Task: estimate the optB86b-vdW result for 1L-HfS2 on polar 1L-Ga2S3 (α-In2Se3 type) (1×1 HfS2 on the tetrahedral side of a 1×1 polar layer strained to match, P toward HfS2) (remark: not checked against measurements).
Answer: binding energy per area between adjacent layers 20.85 meV Å⁻², interlayer gap Δz between the interfacial atomic planes 3.010 angstrom and V(top vacuum) − V(bottom vacuum) 1.383 V

Task: estimate the r2SCAN+rVV10 result for a 5-layer stack of WS2 in AbA BcB CaC AcA BaB stacking (sites labeled bottom to top, uppercase for anions and lowercase for cations) (remark: not checked against measurements).
Answer: interlayer binding energy E_b per interface 22.42 meV Å⁻², out-of-plane potential difference (top minus bottom, in vacuum) -55.3 mV and out-of-plane 2D polarization (positive upward) -0.490 pC/m

Task: estimate the optB86b-vdW result for a parallel-stacked heterobilayer of HfSe2 on ZrSe2 switched from AbC AbC to AbC BcA by interlayer sliding (sites labeled bottom to top, uppercase for anions and lowercase for cations, strained to the same lattice parameter) (remark: not checked against measurements; sensitive to the choice of valence shells).
Answer: interlayer binding energy (in AbC AbC stacking) 22.99 meV/Å², sliding barrier (out of AbC AbC stacking) 37.34 meV per unit cell, sliding barrier per area (out of AbC AbC stacking) 3.074 meV/Å², sliding barrier (out of AbC BcA stacking) 2.46 meV per unit cell and peak interlayer shear stress (out of AbC AbC stacking) 544 MPa

Q: What does r2SCAN+rVV10 give for a 5-layer stack of WSe2 in AbA BcB CbC AcA CaC stacking (sites labeled bottom to top, uppercase for anions and lowercase for cations) (remark: not checked against measurements)?
A: The interlayer binding energy E_b per interface is 22.21 meV Å⁻², the out-of-plane potential difference (top minus bottom, in vacuum) is 0.6 mV and the out-of-plane 2D polarization (positive upward) is 0.005 pC/m.

Q: What does r2SCAN+rVV10 give for monolayer GaSe-type AlS on a polar monolayer of α-In2Se3 (2×2 on √3×√3 cells, rotated by 30°, the polar layer strained to fit, the polar layer's dipole away from GaSe-type AlS, which lies on its sixfold side) (remark: not checked against measurements)?
A: The binding energy per area between adjacent layers is 12.00 meV Å⁻², the interlayer gap Δz between the interfacial atomic planes is 3.460 angstrom, the V(top vacuum) − V(bottom vacuum) is -1.216 V and the electron transfer from the polar layer to GaSe-type AlS is -2.48 ×10¹² cm⁻².

Task: estimate the rev-vdW-DF2 result for bilayer α-In2Se3 with oppositely polarized layers (tetrahedral sides inward) sliding from AcBbA BcCaB into AcBbA CaAbC registry (sites labeled bottom to top, uppercase for anions and lowercase for cations) (remark: not checked against measurements; a layer's own planes slip at some shifts, so it may keep its form only by symmetry; sensitive to the choice of valence shells).
Answer: binding energy per area between adjacent layers 15.73 meV Å⁻² and maximum interlayer shear stress 310 MPa

Task: estimate the r2SCAN+rVV10 result for a bilayer of GaSe-type Ga2SSe (Se-Ga-Ga-S from the bottom) on H-MoTe2 sliding from AbA BccB to AbA CaaC stacking (sites labeled bottom to top, uppercase for anions and lowercase for cations, strained to the same lattice parameter) (remark: not checked against measurements).
Answer: interlayer binding energy (in AbA BccB stacking) 17.97 meV/Å², sliding barrier (out of AbA BccB stacking) 17.56 meV per unit cell, sliding barrier per area (out of AbA BccB stacking) 1.564 meV/Å² and sliding barrier (out of AbA CaaC stacking) 10.30 meV per unit cell

Q: What does rev-vdW-DF2 give for 1L-InSe on polar 1L-Al2Te3 (α-In2Se3 type) (1×1 InSe on the tetrahedral side of a 1×1 polar layer strained to match, P toward InSe) (remark: not checked against measurements; rough, as the gap is nearly or fully closed)?
A: The binding energy per area between adjacent layers is 16.63 meV Å⁻², the interlayer gap Δz between the interfacial atomic planes is 3.220 angstrom and the V(top vacuum) − V(bottom vacuum) is 0.951 V.

Task: estimate the r2SCAN+rVV10 result for monolayer SnS2 on a polar monolayer of CuInP2Se6 (√3×√3 on 1×1 cells, rotated by 30°, the polar layer strained to fit, the polar layer's dipole towards SnS2, which lies on its side with the Cu) (remark: not checked against measurements).
Answer: binding energy per area between adjacent layers 16.92 meV Å⁻², interlayer gap Δz between the interfacial atomic planes 3.180 angstrom, V(top vacuum) − V(bottom vacuum) 0.204 V and interlayer electron transfer (polar layer → SnS2) 5.71 ×10¹² cm⁻²

Task: estimate the optB86b-vdW result for a parallel bilayer of CdI2-type PbCl2 on InSe sliding from AbbA BcA to AbbA CaB stacking (sites labeled bottom to top, uppercase for anions and lowercase for cations, strained to the same lattice parameter) (remark: not checked against measurements; sensitive to the choice of valence shells).
Answer: interlayer binding energy (in AbbA CaB stacking) 16.09 meV/Å², sliding barrier (out of AbbA CaB stacking) 23.34 meV per unit cell, sliding barrier per area (out of AbbA CaB stacking) 1.615 meV/Å², sliding barrier (out of AbbA BcA stacking) 15.51 meV per unit cell and peak interlayer shear stress (out of AbbA CaB stacking) 334 MPa

Task: estimate the DFT-LDA result for a 3-layer stack of GaS in AbbA CaaC AccA stacking (sites labeled bottom to top, uppercase for anions and lowercase for cations) (remark: not checked against measurements; the LDA lacks long-range dispersion).
Answer: interlayer binding energy E_b per interface 8.47 meV Å⁻²

Q: What does DFT-LDA give for a parallel bilayer of WSi2N4 on MoSi2N4 sliding from AbBcBbA BcCaCcB to AbBcBbA CaAbAaC stacking (sites labeled bottom to top, uppercase for anions and lowercase for cations, strained to the same lattice parameter) (remark: not checked against measurements; the LDA lacks long-range dispersion)?
A: The interlayer binding energy (in AbBcBbA CaAbAaC stacking) is 9.31 meV/Å².